Pd_Ta substitutional defect in amorphous Ir$_{45}$Ta$_{55}$, mean over sites by PBEsol on r2SCAN geometries (remark: the same calculation in r2SCAN missed its lab check; a learned potential made the glass; only 1 site gave a value; sites were chosen for an easy hop of the host's atom) -> activation energy offset from tantalum self-diffusion by vacancy hopping (migration energy difference minus vacancy binding energy) 0.00 eV
Pt_Ta substitutional defect in amorphous Ir$_{45}$Ta$_{55}$, mean over sites by PBEsol on r2SCAN geometries (remark: the same calculation in r2SCAN missed its lab check; a learned potential made the glass; only 2 sites gave a value; sites were chosen for an easy hop of the host's atom) -> activation energy offset from tantalum self-diffusion by vacancy hopping (migration energy difference minus vacancy binding energy) 0.43 eV
B_Ta substitutional defect in amorphous Ni$_{50}$Ta$_{50}$, mean over sites by r²SCAN (remark: this method missed its lab check; a learned potential made the glass; some hops differ from the host atom's; only 1 site gave a value; sites were chosen for an easy hop of the host's atom) -> activation energy offset from tantalum self-diffusion by vacancy hopping (migration energy difference minus vacancy binding energy) 0.95 eV